Y3CuZn2 (P-3m1), on the lattice of Y3AuZn2 by HSE06 -> calculated bandgap energy 0.0 eV